Computed values

polar Pca2₁ phase of HfO2 with 12.5 cat.% La and compensating vacancies on 3.12% of O sites, the La filling adjacent cation planes perpendicular to b in turn, Hf28La4O62 supercell, cell shape and volume relaxed to zero stress | r2SCAN+rVV10 | mean Bader charge of La: 2.13 e | mean Bader charge of Hf: 2.72 e | mean Bader charge of O: -1.36 e
initially clean Si(100)-p(2×2) buckled-dimer surface with F at a coverage of 13.5 × 10¹⁴ cm⁻², one impact of a neutral 25 eV H atom, along the surface normal, aiming point 0.1 Å from the uppermost Si atom, trajectory missing F 0.8 Å above the top by 1.30 Å and F 0.6 Å above the top by 1.50 Å, 0 K slab, depth d > 0 below the host's highest atom, d < 0 above it | r2SCAN molecular dynamics (remark: the pseudopotentials make the closest collision's repulsion too low; one trajectory, not a mean) | kinetic energy of the projectile (at 0.1 fs): 25.02 eV | kinetic energy of the projectile (at 1 fs): 24.99 eV | kinetic energy of the projectile (at 2 fs): 24.71 eV | kinetic energy of the projectile (at 2.9 fs): 23.44 eV | kinetic energy of the projectile (at 4 fs): 9.04 eV | kinetic energy of the projectile (at 4.5 fs): 0.12 eV